We ran DFT (r2SCAN) on AlMo3Ni3Ti5 (Cmm2) and found that its mean bond length at the Al site for 14-fold coordination is 2.824 Å.